RPBE//rev-vdW-DF2 run on elementary step HCOOH* → CHOH* + O* on Cl-covered Mo(110) with 8.9 preadsorbed Cl atoms per nm², 1.12 nm² cell (remark: the layer rearranges into a higher form than its reference, and a lower one may exist; it binds differently on the clean surface) finished: change in transition-state energy from the clean surface, with both energies relative to the gas = 1.98 eV
optB88-vdW//rev-vdW-DF2 run on dissociation step c-CH(SiCl)CHCHCHCH(ad) → c-C5H5(ad) + SiCl(ad) on the Si-terminated (011) face of MnP-structured RhSi (axis convention b < a < c) (remark: not checked against measurements) finished: ΔrE for separately adsorbed species = 0.44 eV
HSE06 on r2SCAN geometries (VASP) run on carborundum in P6_3mc, No. 186, Ga on Si's site at the single Shockley stacking fault (3,1) on (0001), 4H polytype, Zhdanov numbers counted towards the Si face, charge -1 (remark: not checked against measurements; uncertain by about 0.005 eV from the potential step across the fault) finished: segregation energy (on the site nearest the fault plane, negative if bound, from the bulk's hexagonal site, from the side of the polar fault on which the guest's energy is lower) = 0.017 eV, segregation energy (on the lowest site near the fault, negative if bound, from the bulk's hexagonal site, from the side of the polar fault on which the guest's energy is lower) = -0.065 eV
r2SCAN with HSE06 band edges + a hydrogenic model with r2SCAN's band mass run on ordered inverse spinel dizinc stannate in P4_122, No. 91, interstitial Mg atom (Mg_{i}) (remark: a lower state may be missing; the host's gap may be too narrow) finished: (0/+1) defect level above the top of the valence band = 3.24 eV, donor ionization energy (0/+1) = 0.03 eV
transition-state theory on r2SCAN+rVV10 run on F/NH-terminated amorphous Si3N4 (4.3 F nm⁻², 4.3 NH nm⁻²), reaction N-H* + MoCl5 → N-MoCl4* + HCl, 1.16 nm² cell, gas at 10 Pa (remark: this method missed its lab check on sticking probabilities; its edge-sharing tetrahedra may be unusually reactive; one patch of a glass that a learned potential made; the slab has a lower form) finished: activation energy of the reaction from the adsorbed state, from the local Arrhenius slope at 250 °C = 0.78 eV, log10 of the pre-exponential factor for the reaction from the adsorbed state in s⁻¹ at 250 °C = 13.0, log10 of the rate constant from the adsorbed state in s⁻¹ at 250 °C = 5.5, decadic logarithm of the reverse reaction rate constant, k in s⁻¹, at 250 °C = 4.5, log10 of the reaction probability per impingement at T = 250 °C = -3.7
HSE06-D3(BJ)//r2SCAN+rVV10 run on fluorinated Y2O3(111) surface of the bixbyite phase at a F coverage of 3.1 nm⁻², reaction Y* + 3 F* + HCOOH(g) → Y vacancy + YF2(HCOO)(g) + HF(g) at a top Y atom (originally bonded to 3 O and 3 F), 1.94 nm² cell (remark: r2SCAN+rVV10 missed its lab check on which materials etch) finished: net reaction energy per atom removed = 8.13 eV
harmonic transition-state theory on rev-vdW-DF2 run on the reaction Al(CH3CH(CH2)CH3)2(CH2CHCH2)* → Al(CH3CH(CH2)CH3)(CH2CHCH2)* + CH3CH(CH2)CH3* on Al/Co-terminated CoAl(110) (remark: this method missed its lab check on barriers) finished: log10 of the reverse rate coefficient in s⁻¹ per surface site at 300 °C, for unit coverages of the reacting species = 5.9, common logarithm of the reaction probability per molecule striking the surface from the gas at 300 °C = 0.0
r2SCAN run on a Ga vacancy with added H near the interface of amorphous Al2O3 on amorphous InGaZnO4, 2.2 Å into the amorphous InGaZnO4 from interface 1 (remark: one site in one model; the glass itself may hold the carrier; the passivant doesn't stay bonded at the defect; includes a wider rearrangement of the stack; its depth differs with its charge; the same calculation in HSE06 missed its lab check) finished: (+2/0) charge transition level above the a-InGaZnO4 VBM = 0.59 eV
CCSD(T)//ωB97X-D3(BJ) run on the gas-phase dissociative electron attachment e⁻ + SnClI2 → SnI2⁻ + Cl (remark: not checked against measurements) finished: thermochemical threshold at 0 K = 0.14 eV
B2GP-PLYP-D3(BJ)//ωB97X-D3(BJ) run on the gas-phase dissociative ionization e⁻ + InH2(NMe2) → InH2 + NMe2⁺ + 2 e⁻ (remark: not checked against measurements; a ground state's spin is unsure; the ion is taken intact, though it has a lower isomer) finished: thermochemical threshold at 0 K = 11.59 eV
HSE06 run on InGaZnO4 in P2/m, Sn on Ga's site next to interstitial F, Ga and Zn ordered in rows, charge +1, spin 1/2, about Cs symmetry, nucleus: O with 1 Ga at 1.90 Å and 2 Zn at 1.99 Å, 2.22 Å from the atom with the most spin finished: ¹⁷O A_iso = -66.0 MHz, anisotropic ¹⁷O hyperfine coupling constant b (A∥ = a + 2b) = -71.9 MHz, CQ(¹⁷O) = -5.74 MHz, ηQ = 0.16, ∫(ρ↑ − ρ↓) dV over the atom's Voronoi cell = 0.433 electrons, s contribution to the site's PAW-sphere spin magnetisation = 0.011 electrons
HSE06 run on interstitial O in amorphous In-Zn oxide (In:Zn = 1:2), at a site where it rests at charge 0 as a peroxide ion, with O bonded to Zn at 1.95 Å, Zn at 2.30 Å, In at 2.31 Å, and O bonded to Zn at 1.93 Å, Zn at 2.11 Å, Zn at 2.41 Å (remark: a learned potential made the glass; not checked against measurements, and a related check on crystals missed; a single hole may be bound too weakly; one site in one model) finished: (-1/0) defect level below the bottom of the conduction band = 0.27 eV, (-2/-1) defect level below the bottom of the conduction band = 0.82 eV, acceptor ionization energy (-1/0) = 1.76 eV, (-2/-1) defect level above the top of the valence band = 1.20 eV
DD-RSH-CAM run on YAl3N4 in Cm, No. 8, interstitial F atom (F_{i}), an ordered alloy (remark: a lower state may be missing; the guest may have taken a host atom's site; a further charge may be stable; this method missed its lab check) finished: most positive stable charge = 2 e
dielectric-dependent range-separated hybrid r2SCAN run on carbon atom replacing sulfur in a free-standing GaS monolayer (remark: such values missed their lab check) finished: (0/+1) defect level above the top of the valence band = 0.71 eV, donor ionization energy (0/+1) = 3.58 eV, CTL (+1/0) w.r.t. vacuum = -6.62 eV, acceptor ionization energy (-1/0) = 2.18 eV, (-1/0) defect level below the bottom of the conduction band = 2.11 eV, CTL (0/-1) w.r.t. vacuum = -5.16 eV
HSE06 on r2SCAN geometries run on 4H polytype of SiC (P6₃mc) with arsenic substituted for 6.25% of its silicon atoms (3.0×10²¹ dopants per cm³), periodic array of neutral dopants, site beside 4 C (quasi-cubic), at the undoped r2SCAN lattice, site symmetry 3m, no spin-orbit coupling (remark: not checked against measurements; another form is close in energy, and other methods may prefer it) finished: relative band velocity at EF (doped/undoped, with the dopant-array band-folding correction) = 1.01, Fermi-surface spectral weight of the unfolded band = 86 %, contribution of arsenic orbitals to the band on the Fermi surface (FS) = 17 %, band weight on replaced host atom (undoped, at FS) = 4.6 %
transition-state theory on rev-vdW-DF2//r2SCAN+rVV10 run on clean Ru(0001) surface, tricarbonyl(2,3-dimethylbutadiene)ruthenium adsorbed on a full inhibitor layer of butanal (bound by butanal → C4H7O* + ½ H2; 3.8 per nm²), less one molecule per cell,, 1.57 nm² cell (remark: not checked against measurements; it binds more strongly between the inhibitors; with estimated vibrations) finished: base-10 logarithm of the rate constant for desorption of the intact molecule in s⁻¹ at 150 °C = 11.8
PBEsol on r2SCAN+rVV10 geometries run on rutile TiO2 with 1 Ti replaced by Dy and 1 by Ta in a supercell of 8 formula units, lowest arrangement found, stress-free, space group Cm, the ideal rutile cell's axes a ≤ b (remark: not checked against measurements) finished: mean Ta Born charge Z* parallel to a = 6.91 e, average Born effective charge of Ta along the b axis = 6.91 e, mean Ta Born charge Z* parallel to the c axis = 8.49 e, mean O Born charge Z* parallel to a = -2.84 e, average Born effective charge of O along the b axis = -2.84 e, mean O Born charge Z* parallel to the c axis = -3.43 e
binary-encounter-Bethe (BEB) theory on Hartree-Fock orbitals with an ωB97M-V threshold run on gaseous SiMe3(NEt2), name: (diethylamino)trimethylsilane (remark: not checked against measurements) finished: total ionization cross section at an incident electron energy of 8 eV = 0.0417 Å², total ionization cross section at an incident electron energy of 10 eV = 0.440 Å², total ionization cross section at an incident electron energy of 12 eV = 0.877 Å², total ionization cross section at an incident electron energy of 15 eV = 2.63 Å², total ionization cross section at an incident electron energy of 20 eV = 8.20 Å², total ionization cross section at an incident electron energy of 30 eV = 16.4 Å²
r2SCAN+rVV10 run on Br2 on unpassivated C54-TiSi2(001), coverage 0.64 per nm², reacted: split into 2 × Br (on Ti), 1 Br-Br bond opened (remark: the thin slab distorts; the surface is metastable, as it has a lower form) finished: net Bader charge on the adsorbate's original atoms = -1.19 e, Δφ upon adsorption = 0.63 eV
LC-ωPBE-D3(BJ)/SMD//B3LYP-D4 run on attack of F⁻(aq) that cleaves the Sn–O linkage in Sn(OH)3–OSi(OH)3 (a molecular model of tin silicate), 3 further explicit waters, etchant at 1 mol/L, a path on which the metal first binds the new group (remark: this method missed its lab check; includes the metal's uptake of water; the metal may hold too few waters; forms with a further bridge, which can be much lower, were left out) finished: relative free energy of the product complex (PC) at 25 °C, with the sum of the isolated reactants set to zero = -39.3 kJ mol⁻¹
RPBE run on AuCd-type MoIr (remark: not checked against measurements) finished: (ħω_p,a)² = 46.4 eV², ħ²ω_p² (Drude, E ∥ b) = 47.8 eV², ħ²ω_p² (Drude, E ∥ c) = 39.4 eV²
optB88-vdW//rev-vdW-DF2 run on SiH3N(CH3)2 adsorbed on Si-terminated TaSi2(10-12) (remark: the same calculation in rev-vdW-DF2 missed its lab check; some starts fell apart, so it may be short-lived) finished: adsorption energy (negative values indicate binding) = -1.48 eV, ΔE_form (ref. CH4(g), NH3(g), SiH4(g), H2(g)) = 0.10 eV
HSE06 on r2SCAN geometries run on amorphous oxide of In and Ga in the atomic ratio 1:1, O atom (neighbours Ga at 1.83 Å (which has 4 O), Ga at 1.92 Å (3 O), In at 2.14 Å (4 O); 2.86 Å from the defect) at an O vacancy (charge +1; the missing O was bonded to 3 Ga; nearest metals Ga at 1.9 Å, Ga at 2.2 Å, Ga at 2.2 Å, Ga at 3.3 Å and In at 3.3 Å) (remark: not checked against measurements; a learned potential made the glass; it may ionize in a larger cell; this form is never the stable one in HSE06) finished: contact hyperfine parameter for O-17 = -87.0 MHz, principal value of A(¹⁷O) with the smallest magnitude = -80.0 MHz, intermediate-magnitude principal component of the oxygen-17 hyperfine interaction = -80.0 MHz, ¹⁷O hyperfine principal value (largest in magnitude) = -101 MHz
r2SCAN run on near-interfacial V_O defect with one N atom added, a-SiO2 on a-InGaZnO4, model #2, 6.6 Å into the amorphous InGaZnO4 from interface 1 (remark: one site in one model; a metastable level in HSE06; the glass itself may hold the carrier; the same calculation in HSE06 missed its lab check) finished: (0/-1) charge transition level above the a-InGaZnO4 VBM = 0.48 eV
r2SCAN run on LuTl3 in Pm-3m, No. 221, r2SCAN structure finished: ρ₀λ figure of merit in the constant-mean-free-path approximation = 10.7 ×10⁻¹⁶ Ω m²
rev-vdW-DF2 run on single indium adatom on suspended monolayer TaS2 (1H polytype) without defects, at the transition state for passing through finished: deformation energy, E_def, of the 2D sheet = 5.85 eV
RPBE//rev-vdW-DF2 run on elementary step Si2H6* → SiH3SiH2* + H* on Si-covered Ir(111) with 7.8 preadsorbed Si atoms per nm², 1.03 nm² cell (remark: the reactant is unbound in this method, so this means little) finished: activation barrier relative to the adsorbed reactant = 0.33 eV
harmonic transition-state theory on r2SCAN+rVV10//rev-vdW-DF2 run on reaction Al(Me-amd)(CH3)* → Al(Me-amd)* + CH3* on Rh(111), Me-amd: N,N'-dimethylacetamidinate (remark: the same calculation in rev-vdW-DF2 missed its lab check on barriers; no saddle, as the path falls straight to the products; the slab's lower magnetic state isn't used) finished: log10(kf/s⁻¹) at 200 °C = 6.7, log10(kf/s⁻¹) at 300 °C = 8.3, log10(kf/s⁻¹) at 400 °C = 9.4, log10 of the reverse rate coefficient in s⁻¹ per surface site at 300 °C, for unit coverages of the reacting species = 9.1
ωB97X-D3(BJ) run on abstraction saddle point of the gas-phase reaction ZnCl2 + SiH3 → ZnCl + SiH3Cl, doublet path finished: absolute frequency of the imaginary mode = 193 cm^-1, Zn–Si distance for the extra bond between the two reactants = 2.58 Å, Mayer bond index of the additional Zn–Si bond joining the two reactants = 0.55, total Hirshfeld charge of the reactant 1 fragment = -0.02 e, net spin population on the first reactant fragment = 0.62
r2SCAN+rVV10 run on hydroxylated monoclinic HfO2(-111), with 2.3 terminal OH and 2.3 bridging OH per nm², reaction O-Hf(C5H5)(NMe2)2* + H2O → O-Hf(C5H5)(NMe2)(OH)* + HNMe2 (co-reactant's ligand exchange; following O-H* + HfCp(NMe2)3 → O-Hf(C5H5)(NMe2)2* + HNMe2; the grafted Hf is bonded to two O of the surface), 1.31 nm² cell finished: net charge of the reacting N atom from Bader analysis of the transition state = -1.25 e, net charge of the reacting O atom from Bader analysis of the transition state = -1.27 e, net charge of the reacting H atom from Bader analysis of the transition state = 0.57 e
optB86b-vdW on r2SCAN geometries run on MoC in P-6m2, Cu migration by the vacancy mechanism, on Mo's site, paired with a vacancy of Mo, rich limits set by the pure elements or spontaneous vacancies, ignoring other compounds (remark: the same calculation in r2SCAN missed its lab check; diffusion in real samples may be far faster) finished: activation energy of diffusion with equilibrium vacancies, Mo-rich = 8.43 eV, activation energy of diffusion with equilibrium vacancies, C-rich = 7.98 eV
PBEsol (partly with r2SCAN force constants) + T-matrix and Boltzmann transport run on zinc-blende GeSi, interstitial Ni atom (Ni_{i}), ordered model, neutral (remark: the same calculation in r2SCAN missed its lab check; the real, disordered material conducts heat much less well; rough, as an atom is too loosely held to be harmonic) finished: lattice thermal conductivity at 300 K for a defect concentration of 1 × 10¹⁷ cm⁻³ = 108 W/(m K), lattice thermal conductivity at 300 K for a defect concentration of 1 × 10¹⁸ cm⁻³ = 103 W/(m K), lattice thermal conductivity κl (300 K, 1e19 defects/cm³) = 86.0 W/(m K), lattice heat conductivity for 1 × 10²⁰ defects per cubic centimetre at 300 K = 48.1 W/(m K), phononic thermal conductivity at 300 K with 1 × 10²¹ defects per cubic centimetre = 20.3 W/(m K)